Simulation summary

r²SCAN run on tetragonal LaCoBeSi2 (space group I-4m2, tetragonal) finished: net spin moment = 0.00 Bohr magnetons per atom
r²SCAN run on triclinic Mg5TaO3N3 (space group P1, triclinic) finished: heat of formation = -2.11 eV per atom